Calculations on Mg at the [001] Σ13 (510) symmetric tilt grain boundary in fcc Al (one solute atom per 1.22 nm²) with r2SCAN (remark: not checked against measurements) yield a surface binding energy of the solute relative to a substitutional site in bulk Al, negative for binding, at the most stable site on either fracture surface of -0.39 eV.